DFT results

Mo(110) with adsorbed CHNH2 by rev-vdW-DF2 => shortest bond from adsorbate C to surface Mo 2.13 Å, shortest bond from adsorbate H to surface Mo 2.03 Å, shortest bond from adsorbate N to surface Mo 2.24 Å, C-H bond length within the adsorbate 1.16 Å, C-N bond length within the adsorbate 1.44 Å, longest N-H bond length within the adsorbate 1.03 Å